DFT results

With harmonic transition-state theory on RPBE//rev-vdW-DF2, we obtain for the reaction chd* → cyclo[CH2CHCHCHCHCH]* + H* on Rh(111) precovered with 6.0 Cl per nm² (1.01 nm² cell, chd: 1,3-cyclohexadiene) (remark: the layer rearranges into a higher form than its reference, and a lower one may exist; any barrier to entering the layer is left out; may be too fast, as any rise to the separated fragments isn't counted) a log10 of the reactive sticking probability at 300 °C, assuming no blocking by the layer of -17.0.